1. W₂Sc₂BC₂ (space group P1, #1), (001)-plane biaxial strain: +1.6%, cell clamped out of plane: DFT-r2SCAN (remark: doubtful) E_strain 9.409 meV atom⁻¹
2. Hg₂Cd₅STe₆ (space group Cm, #8), -2.4% equibiaxial strain in (001): DFT-HSE06 computed electronic band gap 0.96 eV
3. TaVPt8 (space group Cmmm): DFT-HSE06 (remark: doubtful: the k-mesh, or the interpolation on it, may be too coarse) near-Fermi-level density of states (DOS, window half-width ≈ 0.2 eV) 0.641 states/eV per atom
4. Ti4Si3Ge (space group P2/m), +4.5% uniaxial strain along [100]: WC near-Fermi-level density of states (DOS, window half-width ≈ 0.2 eV) 0.593 states/eV per atom, longitudinal stress in uniaxial tension (+) or compression (−) 4.559 GPa